Computed values

Compound  Space group  Method  Result
CaAgMgF₆  P4₂nm, tetragonal  r2SCAN meta-GGA  formation energy per atom -3.1 eV/atom
C15H19ClN2OS  P-1  r2SCAN+rVV10  effective mass of electrons 4.80 m₀
La₂IrPdAs₂O₂  P-4m2, tetragonal  r2SCAN meta-GGA  ε_2 at 3 eV excluding the intraband (Drude) term 8.3; ε_2 at 5 eV excluding the intraband (Drude) term 5.8
La₃ZnGa  Cmcm, orthorhombic  r2SCAN meta-GGA  La–Zn nearest-neighbor distance 3.19 Å; La–Ga nearest-neighbor distance 3.22 Å
alpha-NaCuPO₄  -  r2SCAN shifted to the HSE06 gap  threshold energy for direct absorption of 1 per micrometer 4.05 eV; computed onset energy in excess of the band gap E_g 0.00 eV; threshold energy for direct absorption of 10 per micrometer 4.13 eV; 589 nm absorption coefficient due to k-conserving transitions 0.00 per μm; maximum theoretical PV efficiency for a 0.5-micrometer-thick absorber (direct absorption only) 0.0 %
KLi3PbO4  P-1  r2SCAN meta-GGA  pressure derivative of the band gap 30.8 meV/GPa; computed bandgap volume deformation potential α_V -2.03 eV; computed direct-gap volume deformation potential a_V -2.13 eV; B 66.0 GPa
Ru6AlSi5  Immm  r2SCAN meta-GGA  perceptual lightness L* 68; colour parameter a* -1; b* -3; chroma C* 3
PdCr₃S₆  R-3, rhombohedral  r2SCAN meta-GGA  cell volume per atom 18 Å^3/atom